Simulation summary

r²SCAN+rVV10 predicts that Bi4MgS7 (No. 8) has a net magnetization of 0.00 μ_B/atom.

r2SCAN predicts that RbKO (No. 216) has a net magnetization of 0.00 μ_B/atom.

r²SCAN+rVV10 gives GaSnI3 (No. 148) a net magnetization of 0.00 μ_B/atom.

r²SCAN+rVV10 gives ordered Ba1.5Sr0.5C3 (No. 1) a net magnetization of 0.00 μ_B/atom.

PBEsol predicts that ZrCoSi (No. 189) has a net magnetization of 0.00 μ_B/atom.

PBEsol predicts that AgAuPbSn4Bi (I-4) has a net magnetization of 0.00 μ_B/atom.

r2SCAN gives LiTa4Os5 (No. 12) a net magnetization of 0.00 μ_B/atom.

r2SCAN predicts that Dy3Co11B4 (No. 191) (remark: 4f moments left out; the magnetic order is undecided) has a net magnetization of 0.58 μ_B/atom. In the lab, it shows a saturation moment per atom of 1.08 μB.

r²SCAN+rVV10 gives Ag4Hf3S8 (No. 212) a net magnetization of 0.00 μ_B/atom.

r2SCAN predicts that Cu4NiGa3Te8 (No. 81) has a net magnetization of 0.00 μ_B/atom.

HSE06 predicts that K3TlSe2 (No. 122) has a net magnetization of 0.00 μ_B/atom.

r2SCAN predicts that Li2BaTa2O7 (No. 139) has a net magnetization of 0.00 μ_B/atom.

r2SCAN predicts that ordered MgSn0.5Ge2.5Se6 (No. 149) has a net magnetization of 0.00 μ_B/atom.

r2SCAN gives KNaTeOF6 (No. 14) a net magnetization of 0.00 μ_B/atom.

HSE06 predicts that Ag2BeHfTe4 (P-42m) has a net magnetization of 0.00 μ_B/atom.

r2SCAN predicts that Mg4CrRhV6O16 (No. 166) has a net magnetization of 0.32 μ_B/atom.

r2SCAN predicts that Fe3Co8Si5 (Pm-3m) has a net magnetization of 1.25 μ_B/atom.

r²SCAN+rVV10 gives CaAgBi2 (No. 129) a net magnetization of 0.00 μ_B/atom.

r²SCAN+rVV10 predicts that OsRe2I9 (P21/m) has a net magnetization of 0.00 μ_B/atom.

r²SCAN+rVV10 gives CsSc2Zr4N7 (P-6m2) a net magnetization of 0.00 μ_B/atom.

rev-vdW-DF2 gives KSb4I12Br7Cl24 (P1) a net magnetization of 0.00 μ_B/atom.

SCAN gives Y2HfRu (No. 62) a net magnetization of 0.00 μ_B/atom.

r2SCAN predicts that VNi4Cu2Pb (I-4m2) has a net magnetization of 0.00 μ_B/atom.

r2SCAN gives CsTa2O5F (P41212) a net magnetization of 0.00 μ_B/atom.